{"formula": "Ti8AgPdZn2", "sg": "#139", "xc": "DFT-r2SCAN", "density [g/cm³]": 6.185, "mean distance to the nearest neighbour [Å]": 2.774, "lattice constant a [Å]": 4.232, "lattice constant c [Å]": 21.82, "mean distance from Ag to its 12 nearest neighbours [Å]": 2.883, "mean distance from Pd to its 12 nearest neighbours [Å]": 2.883}
{"formula": "ScAl2", "sg": "Cmmm", "case": "neutral Al interstitial, 72-atom cell", "xc": "DFT-r2SCAN", "density of states within about 0.4 eV of the Fermi level [states/eV per atom]": 0.377}
{"formula": "(100) Mg3La2Pd2 surface", "sg": "#12", "case": "film thickness 4.8 Å", "xc": "rev-vdW-DF2", "remark": "doubtful: it includes the strain energy of another functional's geometry", "surface energy [J/m²]": 1.10}
{"formula": "Sc4RuAg", "sg": "P4/mmm", "case": "neutral Ag vacancy, 24-atom cell", "xc": "r²SCAN+SOC", "density of states within about 0.4 eV of the Fermi level [states/eV per atom]": 1.080}
{"formula": "(010) Ta3Nb2VC6 surface", "sg": "#12", "case": "film thickness 9.3 Å", "xc": "r²SCAN+SOC", "work function [eV]": 3.75}
{"formula": "N2SI2", "sg": "#14", "case": "freestanding sheet, 1-layer", "xc": "rev-vdW-DF2", "ionization energy [eV]": 5.60}
{"formula": "HfSTe", "sg": "#11", "case": "Br replacing S (Br_S), substituted fraction x = 1/8", "xc": "vdW-DF3-opt1", "remark": "doubtful: it includes the strain energy of another functional's geometry", "substitution energy [eV]": 0.37}
{"formula": "CuAsSe2", "case": "(100) surface slab, slab thickness of about 8 Å, indexed in the ordered cell, As atoms nearest the surface replaced with P", "xc": "HISS", "computed smallest direct gap [eV]": 1.291}